DFT results

r2SCAN gives the (210) surface of NbCoSi (Pnma) (no spin) an E_vac − E_F of 4.63 eV.